Computed values

bare (110) face of RuAl, Cl atom (bonded to Al and 2 Ru of the surface) of reacted AlMeCl2 (split into CH3AlCl (on Ru) and Cl (on Al and Ru)), at a coverage of 1.00/nm²
functional: RPBE ΔSCF on r²SCAN+rVV10 geometries
remark: not checked against measurements; other products may be lower
core-level Cl 2p3/2 binding-energy shift (relative to Cl bonded to Al in gaseous AlMeCl2, after adding the adsorbate-free surface's work function): -2.33 eV

CH₃OH(a) → CH₃O(a) + H(a) on the Ir(211) facet
functional: harmonic transition-state theory on optB88-vdW//rev-vdW-DF2
remark: the same calculation in rev-vdW-DF2 missed its lab check on barriers
log10 of the forward rate constant in s⁻¹ at 200 °C: 8.3
log10 of the forward rate constant in s⁻¹ at 300 °C: 9.1
log10 of the forward rate constant in s⁻¹ at 400 °C: 9.6
common logarithm of the rate constant of the back reaction in s⁻¹ per site, at 300 °C and unit coverages: 2.1
log10 of the reaction probability per gas-surface collision at 300 °C: -0.1